Simulation summary

We ran r2SCAN meta-GGA on the (110) facet of W₈Mo (I4/mmm) (13.4 Å thick film) and found that its mean distance to the nearest neighbour is 2.694 Å, its distance between the film's outermost nuclei is 11.04 Å and its shortest distance between two atoms is 2.665 Å.
When a slab cut parallel to the (100) plane of TaV₅C₄ (thickness: approx. 12 Å, indexing: ordered cell, substitution: Nb for outermost V) is calculated with DFT (PBEsol), the mean distance to the nearest neighbour is 2.049 Å, the height between the outermost atoms is 10.79 Å and the distance from a replaced site to the nearest atom of the rest of the film is 2.094 Å.